First-principles data

1. GaAlSeS (P-3m1), sheet, 4 layers: HISS E<sub>vac</sub> − E<sub>CBM</sub> 4.3 eV
2. Pb2CdSSe2 (I4mm), (100) surface, 8.4 Å film: WC E<sub>vac</sub> − E<sub>CBM</sub> 3.8 eV
3. tin arsenide (SnAs) (R3m, #160), 2D slab, layer count 1: rMS-RPBEl E<sub>vac</sub> − E<sub>CBM</sub> 3.9 eV
4. Cr<sub>2</sub>MnZnF<sub>8</sub> (C2/m, #12), (100) slab, 6.8 Å thick film: r²SCAN+rVV10 (remark: not the ground state) E<sub>vac</sub> − E<sub>CBM</sub> 2.9 eV
5. SrMg<sub>2</sub>I<sub>6</sub> (C2/m, #12), 2D slab, layer count 1: mTASK E<sub>vac</sub> − E<sub>CBM</sub> 1.0 eV
6. calcium hexafluorotitanate (CaTiF<sub>6</sub>) (C2/m, #12), (100) slab, 4.1 Å thick film: HSE E<sub>vac</sub> − E<sub>CBM</sub> 3.7 eV
7. BaTiV<sub>2</sub>O<sub>8</sub> (P-3m1, #164), (10-10) slab, 9.5 Å thick film: HSE E<sub>vac</sub> − E<sub>CBM</sub> 4.2 eV
8. Na<sub>2</sub>HgF<sub>4</sub> (C2/m, #12), (001) slab, 10.2 Å thick film: vdW-DF3-opt2 E<sub>vac</sub> − E<sub>CBM</sub> 4.3 eV
9. CsRbHCl (R3m), (11-20) surface, 6.8 Å film: GGA-PBEsol E<sub>vac</sub> − E<sub>CBM</sub> 0.9 eV
10. Al<sub>2</sub>AsSb (R-3m, #166), (010) slab, 3.8 Å thick film: r²SCAN E<sub>vac</sub> − E<sub>CBM</sub> 4.6 eV
11. lithium aluminum telluride (LiAlTe<sub>2</sub>) (I-42d, #122), (110) slab, 20.2 Å thick film: TASK E<sub>vac</sub> − E<sub>CBM</sub> 2.8 eV
12. AmCl3 (P63/m), (0001) surface, 8.2 Å film: TASK E<sub>vac</sub> − E<sub>CBM</sub> 6.3 eV